[r²SCANh] Nd₃SbO₇ in Cmcm, #63: formation energy = -3.13 eV per atom
[GGA-PBE] MoSi2 in F222: formation energy = -0.47 eV per atom [expt.: MoSi2 (I4/mmm): formation enthalpy -0.456 eV/atom]
[r²SCAN] PbMoF5 in Amm2: formation energy = -2.47 eV per atom
[r²SCAN] ScPdCuAu in P4/nmm, #129: formation energy = -0.60 eV per atom
[HSE06+D3] NiInCl3 in Pm-3m: formation energy = -1.12 eV per atom
[r²SCAN] BaIr₂Ge₂ in I4/mmm, #139, non-spin-polarized: formation energy = -0.70 eV per atom
[r²SCAN+rVV10] RbCu2Br3 in Cmcm: formation energy = -0.90 eV per atom
[r²SCAN+rVV10] Ba₂La₆O₁₁ in R3̄m, #166: formation energy = -3.55 eV per atom
[r²SCAN] defect chalcopyrite CdGa₂S₄ in I4̄, #82: formation energy = -0.85 eV per atom
[GGA-PBE] Zr2Ir2Sn in P4/mbm: formation energy = -0.75 eV per atom
[r²SCAN] HfFeAs in Pnma: formation energy = -0.66 eV per atom
[GGA-PBE] LuRuB₄ in P6̄2m, #189: formation energy = -0.39 eV per atom
[r²SCAN+U] K₄Mn₃O₈ in Pn3̄m, #224: formation energy = -1.74 eV per atom
[GGA-PBE] KB₅C in Ima2, #46: formation energy = -0.11 eV per atom
[r²SCAN+U] CuVF₆ in P4/mmm, #123: formation energy = -2.49 eV per atom
[r²SCAN] Sr₂InTaO₆ in C2/m, #12: formation energy = -2.97 eV per atom
[GGA-PBE] GeTa₂O₇ in Cc, #9: formation energy = -2.43 eV per atom
[r²SCAN+rVV10] kermesite (Sb₂OS₂) in P1̄, #2: formation energy = -0.70 eV per atom
[HSE] ZrSe2S in P21/m: formation energy = -1.30 eV per atom
[r²SCAN] Ba₂FeRhO₆ in R3̄m, #166: formation energy = -2.06 eV per atom
[r²SCAN] CsMg₂Zn₂P₃ in P4/mmm, #123: formation energy = -0.60 eV per atom
[r²SCAN] AcBeGa in P6₃/mmc, #194: formation energy = -0.30 eV per atom
[r²SCAN] HgHfF₆ in P6̄, #174: formation energy = -3.12 eV per atom
[r²SCAN+U] V(PO₄)Cl in C2/c, #15: formation energy = -2.23 eV per atom